First-principles data

According to LAK, YInTe2 (R-3m) has a calculated smallest vertical gap minus band gap with the Lebeda–Aschebrock–Kümmel (LAK) functional of 0.84 eV.
At the DFT-PBEsol level, AlRhO3 (P63/mmc) (temperature: 300, grain: 20) shows a largest eigenvalue of the κl tensor at 300 K (Peierls–Boltzmann equation, DFT-PBEsol) of 131.31 W m-1 K-1, a lowest directional κL at 300 K from the PBEsol phonon Boltzmann transport equation of 39.53 W m-1 K-1, a ratio of highest to lowest directional lattice thermal conductivity at 300 K from the Boltzmann transport equation with PBEsol of 3.32, a directionally averaged isotopically pure lattice thermal conductivity κ_lat at 300 K from the Boltzmann transport equation with the PBEsol functional of 100.86 W m-1 K-1, an average phonon linewidth-to-frequency ratio at 300 K from the Boltzmann transport equation with PBEsol of 0.4 % and a coherence fraction κC/κL at 300 K (PBEsol, BTE) of 0.0 %.
According to DFT-r2SCAN, the (311) surface of P7 S1 Sn8 (Fm3̄m) has a surface formation energy of 0.48 J/m².
At the HSE06+D3 level, F3 Sb1 (Ama2) shows a calculated Eg^dir of 6.29 eV, a mass per unit volume of 4.57 g/cm³ and a signed distance to the hull of all other phases (positive above) of -82 meV/atom. Experimentally, it has a density of 4.38 g/cm³.
According to DFT-r2SCAN, MgSiN2 (Pmc21) has a net magnetic moment μ of 0.00 μB/atom.
At the r2SCAN+rVV10 level, F1 Sb1 Sr1 (P4/nmm) shows a formation energy from the elements of -2.47 eV atom⁻¹.
According to DFT-r2SCAN, Bi1 N2 Sb1 Th2 (Pccm) has a calculated band gap Eg of 0.00 eV.
According to DFT-r2SCAN, Li1 N3 Ti1 (C2/m) has a mass per unit volume of 3.34 g/cm³ and an atomisation energy per atom of 5.13 eV atom⁻¹.
At the r2SCAN+rVV10 level, Cs2LiAlH6 (Fm-3m) shows a formation energy from the elements of -0.33 eV atom⁻¹.
At the DFT-r2SCAN level, Li6BaCu3 (P6/mmm) shows a signed distance to the hull of all other phases (positive above) of 1 meV/atom and an electronic DOS g(EF) of 0.44 per eV per atom.
According to r2SCAN+rVV10, BaLa7Bi8 (Fm-3m) has a formation energy from the elements of -1.24 eV atom⁻¹.
According to DFT-r2SCAN, B1 C1 P1 Si1 (R3m) has a mass per unit volume of 3.08 g/cm³, a signed distance to the hull of all other phases (positive above) of 138 meV/atom and an atomisation energy per atom of 5.72 eV atom⁻¹.
At the r2SCAN+rVV10 level, Cs1 Cu1 Se3 Zr1 (Cmcm) (remark: without LO-TO splitting) shows a top zone-centre optical mode of 233 1/cm.
At the DFT-r2SCAN level, Ge2 Rh2 Th1 (I4/mmm) shows a net magnetic moment μ of 0.00 μB/atom.
According to r2SCAN+rVV10, Bi1 O3 Sb1 (P2₁/c) has a formation energy from the elements of -1.41 eV atom⁻¹.
At the DFT-PBEsol level, Bi1 K3 S3 (P2₁3) shows a pressure derivative of the average refractive index (dn/dP) of 68.86 10⁻³ per GPa, a maximum stress-optic coefficient of 36.06 per TPa, a largest longitudinal-mode acousto-optic figure of merit of 117.94 10⁻¹⁵ s³/kg and a highest value of the Brillouin figure n⁷p²/(ρv) of 913.3 10⁻⁹ m² s/kg.